According to r2SCAN-D4/SMD//B3LYP-D4, the aqueous oxidation of the Si-H bond of SiH(SiH3)2-H (a cluster model of silicon) by H2O2 with F⁻ (stepwise oxidation by 1 molar preassociated etchant with 3 added explicit waters) (remark: this method missed its lab check) has an effective activation Gibbs energy at 25 °C (maximum rise above the lowest preceding minimum, reactants included) of 81.0 kJ mol⁻¹ and a log10 of the Eyring rate constant per bond (s⁻¹) at 25 °C and 1 M preassociated etchant of -1.4.
At the CCSD(T)//ωB97X-D3(BJ) level, the homogeneous gas-phase silylation step Rh(CH$_2$CHCH$_2$)(CO)$_2$ + SiH$_4$ → Rh(SiH$_3$)(CO)$_2$ + CH$_3$CHCH$_2$ (remark: not checked against measurements; its basis overbinds saddles with such heavy atoms, so the barrier is probably too low) shows an enthalpy of the singlet transition state for step 2 of 2 relative to the separated reactants at 298 K of 44.8 kJ mol⁻¹.
At the r2SCAN+rVV10 level, the reaction Si-N + NH3 → Si-NH2 + H-N of one molecule with one Si-N bond in Si$_{36}$N$_{22}$C$_{28}$H$_{54}$ model of a-SiCN:H at 39 at% H (at one 1.77 Å bond picked for a low transition state, with the attacked Si bonded to 2 N and 2 C, and the leaving N to 1 H and 2 Si at angles of 116° and 118° to the bond, at the transition state) (remark: the glass is a bond-switching model) shows a ν$_{imag}$ (rest of the glass frozen) of 1265 cm-1, a Si···N separation of the attacked centre and the leaving atom of 2.01 Å, a r(Si_attacked–N_molecule) of 1.93 Å, a d(N_molecule–H_transferred) of 1.30 Å and a leaving N–transferred H separation of 1.28 Å.
At the r2SCAN+rVV10 level, the etch step CH2F2(g) → CH2F (on 1 Si) + F (on 1 Si) (CH2F2 breaking its C-F bond) on bare p(2×2)-reconstructed Si(100) surface (buckled dimers) (in-plane cell area of 1.18 nm²) (remark: not checked against measurements) shows a reactant adsorption energy (negative if bound) of -0.29 eV, a product energy relative to the separated reactants of -3.11 eV and a reaction energy ΔE at the best site identified (product minus isolated reactants) of -3.29 eV.
At the r2SCAN meta-GGA level, a Zn atom (neighbours O at 1.94, 1.95 and 2.02 Å; H at 1.66 Å; nearest metal Zn at 2.93 Å; 1.66 Å from the defect) at an O vacancy holding two H (charge 0; as two H on metals; the missing O was bonded to 3 In and 1 Zn; nearest metals In at 2.1 Å, In at 2.3 Å, Zn at 2.3 Å, In at 2.4 Å and Zn at 2.9 Å) in amorphous-phase InGaZnO$_4$ (remark: such values missed their lab check; a learned potential made the glass; includes a lasting rearrangement of the glass) shows a ⁶⁷Zn quadrupolar coupling constant C_Q of -15.6 MHz and an electric field gradient asymmetry parameter of 0.83.
At the PBEsol ΔSCF on HSE06+D3(BJ) geometries level, the mean line of the regular N atoms inside the h-BN in a stack of h-BN on monolayer MoS2 (remark: one small model of the interface) shows a core-level N 1s binding energy (from the valence band maximum of monolayer MoS2, calibrated to one measured line) of 396.85 eV.
According to CCSD(T)//ωB97X-D3(BJ), gaseous VI (name: vanadium monoiodide) (remark: not checked against measurements; probably a little low, as the bonds to iodine come out too short) has an E(neutral) − E(anion) with both at the neutral equilibrium geometry of 1.29 eV.
At the HSE06 hybrid DFT level, the Si_Hf defect in a Mo(110)/monoclinic HfO$_2$(010)/Mo(110) capacitor (O excess of 5.6 nm⁻²) (within the monoclinic HfO$_2$ layer, d = 3.1 Å from the electrode's outermost plane, interface 1, 7 O neighbours, 9.4×10¹³ cm^-2) (remark: one site in one model; includes another atom's leaving its site; a hybrid's energy for a metal is a doubtful reference; not checked against measurements) shows an E^f (electrode Fermi level, μ_Si from Si, μ_Hf from hcp Hf) of 3.52 eV.
According to r2SCAN meta-GGA, a free-standing [100] nanowire (d = 0.48 nm) of TiN (titanium nitride) [Fm$\bar{3}$m, #225] (wire stoichiometry Ti$_4$N$_4$, 8 atoms in the 1D unit cell) has an average relaxation-induced bond strain with respect to the ideal as-cut geometry of -2.6 % and a maximum internuclear distance across the wire of 3.0 Å.
At the r2SCAN+rVV10 level, tetragonal (P42/nmc) HfO2 with Al on 12.5% of the cation sites, Si on 6.25% of the cation sites and compensating vacancies on 3.12% of the O sites (stress-free, one quasi-random Hf26Al4Si2O62 cell) (remark: not checked against measurements; the tetragonal cell is distorted, and is tetragonal only on average) shows a min(a$_{pc}$, b$_{pc}$, c$_{pc}$) of 4.990 Å, an intermediate pseudocubic lattice parameter of 5.009 Å and a longest edge of the pseudocubic cell of 5.182 Å.
According to transition-state theory on rev-vdW-DF2//r2SCAN+rVV10, the reaction [C6H17N2Si]* + CoCp(CO)2 → [C6H17N2Si]Co(C5H5)(CO)* + CO (CoCp(CO)2 = dicarbonyl(cyclopentadienyl)cobalt) at a full inhibitor layer of bis(dimethylamino)dimethylsilane (bound by SiMe2(NMe2)2 → SiC6H17N2* + ½ H2; 1.9 per nm²) on clean (0001) facet of Ru (1.57 nm² slab cell, gas phase at 10 Pa) (remark: not checked against measurements; its electronic state is in doubt; with estimated vibrations) has a log10 of the rate constant from the adsorbed state in s⁻¹ at 250 °C of -6.6.
At the a collision-limit estimate on ωB97M-V//PBE0-D3(BJ) level, the gas-phase reaction [Ca(Me-amd)2]2 → 2 Ca(Me-amd)2 (Me-amd: N,N'-dimethylacetamidinato) (remark: not checked against measurements) shows a log10 of the upper limit to the high-pressure-limit rate constant (s⁻¹) at 200 °C of -0.6, a log10 of the upper limit to the high-pressure-limit rate constant (s⁻¹) at 300 °C of 2.9 and a log10 of the upper limit to the high-pressure-limit rate constant (s⁻¹) at 400 °C of 5.4.